Computed values

Calculations on an O atom (neighbours Ga at 1.88 Å (which has 4 O), In at 2.18 Å (5 O), In at 2.25 Å (4 O), In at 2.34 Å (5 O); 2.6 Å from the defect) at an O vacancy (charge 0; the missing O was bonded to 3 In; nearest metals In at 1.9 Å, In at 2.0 Å, In at 2.6 Å, Ga at 2.7 Å and Ga at 3.2 Å) in amorphous In-Ga-Zn-O (In:Ga:Zn = 2:1:3) with r²SCAN (remark: such values missed their lab check; a learned potential made the glass) yield a ¹⁷O quadrupolar coupling constant C_Q of 3.12 MHz and an asymmetry ηQ of the quadrupole coupling tensor of 0.55. With LAK on r2SCAN geometries, we obtain for an O atom (bonded to 3 In and 1 Ga; to 2 In and 1 Ga without the defect; 3.76 Å from the defect) at interstitial H (charge -1; as a hydroxyl; nearest metals Ga at 2.3 Å, Zn at 2.5 Å, In at 2.6 Å, Ga at 3.1 Å and In at 3.1 Å) in amorphous In-Ga-Zn-O (In:Ga:Zn = 2:3:1) (remark: such values missed their lab check; a learned potential made the glass; metals trap two of the electrons, and in HSE06 such forms are almost never as stable as charge +1; includes a lasting rearrangement of the glass) a ¹⁷O quadrupolar coupling constant C_Q of 2.80 MHz. With r²SCAN, we obtain for an O atom (bonded to 1 Ga and 2 Zn; 1.83 Å from the defect) at interstitial H (charge +1; as a hydroxyl; nearest metals Ga at 2.4 Å, Zn at 2.5 Å, Ga at 2.6 Å, Zn at 3.1 Å and Zn at 3.1 Å) in Ga-Zn-O in the amorphous phase (Ga:Zn at. ratio 1:1) (remark: such values missed their lab check; a learned potential made the glass; includes a lasting rearrangement of the glass; the sign means little, as η is near 1) a ¹⁷O quadrupolar coupling constant C_Q of -3.81 MHz and an asymmetry ηQ of the quadrupole coupling tensor of 0.94. With LAK on r2SCAN geometries, we obtain for an O atom (of a hydroxyl; neighbours Ga at 1.92 Å (which has 4 O), Ga at 1.94 Å (5 O); H at 0.990 Å; 0.99 Å from the defect) at interstitial H (charge +1; as a hydroxyl; nearest metals Ga at 2.4 Å, Ga at 2.4 Å, Ga at 2.6 Å, Ga at 2.9 Å and Ga at 2.9 Å) in Ga-Zn-O in the amorphous phase (Ga:Zn at. ratio 2:1) (remark: such values missed their lab check; a learned potential made the glass; includes a lasting rearrangement of the glass) a ¹⁷O quadrupolar coupling constant C_Q of 6.30 MHz and an asymmetry ηQ of the quadrupole coupling tensor of 0.61.